Computed values

Within r2SCAN on r2SCAN+rVV10 geometries, an N atom (in a molecule with no bond to the surface; bonded to 2 H and C; accepting an H bond from O, donating 2 H bonds to O) of intact adsorbed aniline on α-cristobalite SiO2(101) surface with 2.4 OSi(CH3)3 and 2.4 OH groups per nm² (coverage = 0.61/nm2) (remark: one of several forms of this termination) is found to have a net Bader charge of the nitrogen atom in the ground state of -1.29 e, a Bader charge on core-ionised N, counting the hole's positive charge of -1.27 e and an extra electrons in the adsorbate's Bader volumes with the core hole relative to the ground state (overestimate of charge transfer) of 0.13.